First-principles data

* zinc blende Al0.75Sc0.25N with La on 16.7% of the cation sites, stress-free, one quasi-random Al28Sc12La8N48 cell: r2SCAN+rVV10 unit-cell volume per cation site 25.43 Å³
* reaction COBr(g) → CBr(g) + O(g): B2GP-PLYP-D3(BJ)//ωB97X-D3(BJ) (remark: not checked against measurements) BDE(0 K) 7.58 eV
* pristine Pt(111), one impact of a neutral 14.3 eV Xe atom, incident at 45° from the normal, on a line that passes 1.53 Å from Pt at the top and 1.54 Å from Pt at the top, slab at 0 K, at the moment of the greatest force on the projectile: RPBE on r2SCAN geometries (remark: not checked against measurements; one trajectory, not a mean) potential energy U, with U = 0 for the slab at rest and the projectile infinitely far away 5.45 eV
* amorphous InGaZnO4, O atom (bonded to 2 Ga and 1 Zn; 2.87 Å from the defect) at an O vacancy (charge 0; the missing O was bonded to 3 In and 1 Ga; nearest metals Ga at 1.4 Å, In at 1.9 Å, In at 2.2 Å, In at 2.6 Å and Ga at 3.4 Å): DFT-r2SCAN (remark: such values missed their lab check; a learned potential made the glass) C_Q(¹⁷O) 5.71 MHz, asymmetry parameter η of the electric field gradient tensor 0.27
* the gas-phase dissociative electron attachment e⁻ + Ir(CO)(PF3) → Ir(CO) + PF3⁻: PBE0-D3(BJ)//ωB97X-D3(BJ) (remark: not checked against measurements) thermochemical reaction threshold ΔE(0 K) 2.12 eV
* gaseous Rh(hfac)⁺, doublet, cation of: (hexafluoroacetylacetonato)rhodium: ωB97X-D3(BJ) zero-point energy correction 1.868 eV
* GaN in P6_3mc, Ga-site Ge at a c-type TSD, Burgers vector [0001], line along [0001], lowest core structure found, one defect per 10.4 Å of line: DFT-r2SCAN Ge nearest-neighbour distance at the dislocation core (q = +1) 1.86 angstrom, q_Löwdin(Ge) at the dislocation core, defect charge q = +1 0.84 e, distance of the lowest-energy site from the dislocation core centre, charge state +1 0.9 angstrom, excess Voronoi volume of its most stable site in the clean dislocation core, for charge state +1 9.0 %
* pristine Ru(0001), RuO4 adsorbed on a full inhibitor layer of pivalic acid (bound by tBuCOOH → C5H9O2* + ½ H2; 3.8 per nm²), 1.57 nm² cell: transition-state theory on optB88-vdW//r2SCAN+rVV10 (remark: not checked against measurements; its electronic state is in doubt; the inhibitors move aside, over an unknown barrier; with estimated vibrations) Arrhenius activation energy for molecular desorption (250 °C) 4.16 eV, common logarithm of k_des in s⁻¹ for the molecularly adsorbed species leaving intact at 150 °C -31.8, common logarithm of k_des in s⁻¹ for the molecularly adsorbed species leaving intact at 250 °C -22.3, common logarithm of k_des in s⁻¹ for the molecularly adsorbed species leaving intact at 350 °C -15.9
* Si–Bi pair (neutral atoms, isolated), lowest electronic state found, relative to the separate atoms: scalar-relativistic r2SCAN (remark: not checked against measurements) interatomic potential at 0.6 Å 981.6 eV, interatomic potential at 0.7 Å 595.2 eV, interatomic potential at 0.8 Å 365.9 eV, interatomic potential at 0.9 Å 227.7 eV
* thermal ALD of Mo on Mo(321) using MoCl5 and B2H6, doses: 10 Pa for 2 s then 100 Pa for 10 s, with 5 s purges: a mean-field microkinetic model on rev-vdW-DF2 (worse than guessing on published processes) (remark: this model missed its lab check; every site acts as a step edge in the model; saturation is unsure, as dense layers rebuild the surface; by-products leave only because the model's crowding weakens their binding; self-limited growth) net number of Mo atoms deposited per unit area per cycle at 300 °C 5.4 atoms/nm², net number of Mo atoms deposited per unit area per cycle at 400 °C 5.8 atoms/nm²
* polar orthorhombic (Pca21) Hf0.5Zr0.5O2 with Y on 6.25% of the cation sites and compensating vacancies on 1.56% of the O sites, clamped to the polar phase's (001) plane at +2% biaxial strain, in its own lowest orientation, one quasi-random Hf15Zr15Y2O63 cell: DFT (LDA) (remark: not checked against measurements) shortest pseudocubic lattice parameter 4.947 angstrom, intermediate pseudo-cubic cell parameter 5.112 angstrom, longest cell edge in the pseudocubic setting 5.311 angstrom
* amorphous In-Ga-Zn oxide (In:Ga:Zn = 1:1:4), O atom (bonded to 1 Ga and 2 Zn; 3.34 Å from the defect) at interstitial H (charge -1; as a hydroxyl; nearest metals Zn at 2.4 Å, Zn at 2.4 Å, Ga at 3.1 Å, In at 3.4 Å and Ga at 3.4 Å): DFT-r2SCAN (remark: such values missed their lab check; a learned potential made the glass; metals trap two of the electrons, and in HSE06 such forms are almost never as stable as charge +1) C_Q(¹⁷O) 5.09 MHz, asymmetry parameter η of the electric field gradient tensor 0.44
* Si on Mo's site in a stack of amorphous Al2O3 between Mo(110) electrodes with 6.2 more O per nm², in the electrode's outer plane at interface 1, at a site bonded to 6 Mo + 3 O, 8.9×10¹³ per cm²: DFT-r2SCAN (remark: one site in one model) d(Si–Mo), shortest bond of the Si atom 2.51 angstrom, net atomic charge of Si from Bader analysis -0.35 e
* the gas-phase ion-pair formation e⁻ + SnH2(C2H4) → SnH(C2H4)⁺ + H⁻ + e⁻: ωB97M-V//ωB97X-D3(BJ) (remark: not checked against measurements) thermochemical reaction threshold ΔE(0 K) 8.41 eV
* surface step Al(CH3)2* + CuCl* → Al(CH3)2Cl* + Cu* on the aluminum-terminated (001) face of θ-CuAl2: optB88-vdW//rev-vdW-DF2 (remark: this method puts whole depositions too far uphill; the surface itself rearranges) ΔE_rxn (species adsorbed separately) -0.44 eV
* 2×2 Al adatom structure of clean AlN(000-1), reaction In(CH3)3(g) → In(CH3)2* + CH3* (dissociative adsorption; In(CH3)2 goes to the N rest atom and CH3 to the Al adatom) at an adatom and the nearest rest atom (bare Al and bare N), 1.00 nm² cell: rev-vdW-DF2//r2SCAN+rVV10 (remark: not checked against measurements; other bonds change too) energy of reaction, from isolated reactants to product -4.36 eV
* elementary step CHCHCHC* + * → CCHCHC* + H* on Ni(111): harmonic transition-state theory on RPBE//rev-vdW-DF2 log10(k_f/s⁻¹) at 200 °C 8.2, log10(k_f/s⁻¹) at 300 °C 9.1, log10(k_f/s⁻¹) at 400 °C 9.7, log₁₀(k_−1/s⁻¹), reverse step, per site with θ = 1 for each reacting adsorbate, T = 300 °C 8.1
* Ne–Br pair (neutral atoms, isolated), lowest electronic state found, relative to the separate atoms: scalar-relativistic PBE0 (remark: not checked against measurements) interatomic potential at 0.15 Å 11562.3 eV, interatomic potential at 0.2 Å 6732.1 eV, interatomic potential at 0.25 Å 4283.2 eV, interatomic potential at 0.3 Å 2814.2 eV, interatomic potential at 0.35 Å 1912.8 eV, interatomic potential at 0.4 Å 1342.4 eV
* the reaction cyclo[C(CHCH)CHCHCHCH]* → cyclo[C(CCH)CHCHCHCH]* + H* on Al/Co-terminated CoAl(110): harmonic transition-state theory on r2SCAN+rVV10//rev-vdW-DF2 (remark: the same calculation in rev-vdW-DF2 missed its lab check on barriers; the slab's lower magnetic state isn't used) log10(k_f/s⁻¹) at 200 °C 8.1, log10(k_f/s⁻¹) at 300 °C 9.0, log10(k_f/s⁻¹) at 400 °C 9.6, log₁₀(k_−1/s⁻¹), reverse step, per site with θ = 1 for each reacting adsorbate, T = 300 °C 2.5
* interstitial O in a stack of amorphous HfO2 between TaN(001) electrodes with 4.8 more O per nm², 3.2 Å inside the electrode from interface 1, 8.0×10¹³ per cm²: DFT-PBEsol (remark: one site in one model) net atomic charge of O from Bader analysis -1.23 e
* single Cu adatom at an A-type step on Cu(111): transition-state theory on PBEsol with r2SCAN+rVV10's prefactor (remark: the same calculation in r2SCAN+rVV10 missed its lab check on barriers) hopping rate per path along the step edge, at its foot, at 25 °C 4e+06 s⁻¹, hopping rate per path along the step edge, at its foot, at 100 °C 6.4e+07 s⁻¹, hopping rate per path along the step edge, at its foot, at 250 °C 1.5e+09 s⁻¹, hopping rate per path along the step edge, at its foot, at 400 °C 8.8e+09 s⁻¹
* H diffusion along the coincidence interface of Rh(111) with Al-terminated α-Al2O3(0001), matched at 3:1 surface cells, rotated by 30°, Al2O3 strained by -2.2% and -2.2%: DFT-PBEsol (remark: the same calculation in r2SCAN missed its lab check; an idealized interface; the cell's two interfaces act on each other across the thin layer) energy barrier for interstitial hydrogen migration parallel to [-101] 0.31 eV, energy barrier for interstitial hydrogen migration parallel to [1-21] 0.31 eV
* non-polar orthorhombic (Pbcn) HfO2 with Ce on 6.25% of the cation sites, with the dopants filling adjacent cation planes in turn, normal to the polar phase's c axis, stress-free, Hf30Ce2O64 cell: HSE06 on r2SCAN+rVV10 geometries (remark: not checked against measurements) HOMO offset relative to the polar orthorhombic Pca2_1 phase, with levels aligned at the anions -0.35 eV, E_CBM − E_CBM(polar Pca21 phase), aligned at the anions -0.13 eV
* the aqueous equilibrium [Pt(H2O)4]²⁺ + C3H4N2 ⇌ [Pt(C3H4N2)(H2O)3]²⁺ + H2O, ligand, in any protonation state: imidazole: LC-ωPBE-D3(BJ)/SMD//B3LYP-D4 with no outer waters (remark: the same calculation in ωB97M-V/SMD missed its lab check; the method's mean absolute error on like measurements is 8.8 log units) log stability constant (log₁₀ K) at 25 °C 16.9